1. bare α-Al2O3(0001), ordered monolayer of the phosphonic acid C11H26NO3P (R-PO(OH)2 → RPO3H* + H*, R = 11-aminoundecyl, H* on a surface anion): r2SCAN+rVV10 on rev-vdW-DF2 geometries (remark: this kind of calculation missed its lab check; at one density or more, protons moved, so the layer isn't quite the equation's product; at one density or more, includes a rearrangement of the surface) molecular areal density of lowest energy per molecule (candidates 2.56, 3.41 and 5.11) 2.56 molecules/nm²
2. bare GeO₂(110) in the rutile structure, ordered monolayer of the amine C8H19N (R-NH2 → RNH2*, R = octyl): optB88-vdW on rev-vdW-DF2 geometries (remark: this kind of calculation missed its lab check; sensitive to the slab's thickness; at one density or more, not every molecule is bonded to the surface) molecular areal density of lowest energy per molecule (candidates 2.8, 3.74 and 4.2) 2.80 molecules/nm²
3. pristine (111) facet of Rh, ordered monolayer of the phosphonic acid C18H39O3P (R-PO(OH)2 → RPO3H* + ½ H2, R = octadecyl): BEEF-vdW on rev-vdW-DF2 geometries (remark: this kind of calculation missed its lab check) molecular areal density of lowest energy per molecule (candidates 3.22, 4.02 and 4.6) 4.60 molecules/nm²
4. bare TiO₂(110) in the rutile structure, ordered monolayer of the alcohol C12H26O (R-OH → RO* + H*, R = dodecyl, H* on a surface anion): r2SCAN+rVV10 on rev-vdW-DF2 geometries (remark: this kind of calculation missed its lab check; sensitive to the slab's thickness; at one density or more, not every molecule is bonded to the surface; at one density or more, protons moved, so the layer isn't quite the equation's product) molecular areal density of lowest energy per molecule (candidates 2.61, 3.49 and 5.23) 3.49 molecules/nm²
5. bare (10-10)-oriented AlN surface, ordered monolayer of the thiol C7H8S (R-SH → RS* + H*, R = benzyl, H* on a surface anion): optB88-vdW on rev-vdW-DF2 geometries (remark: this kind of calculation missed its lab check) molecular areal density of lowest energy per molecule (candidates 2.59, 3.24 and 4.32) 2.59 molecules/nm²